{"formula": "GdYAgIn", "sg": "F-43m, #216", "xc": "DFT (r2SCAN)", "interband ε2 (0.5 eV)": 53, "interband ε2 (0.75 eV)": 56, "interband ε2 (1 eV)": 24, "interband ε2 (1.25 eV)": 19, "interband ε2 (1.5 eV)": 22, "interband ε2 (2 eV)": 15}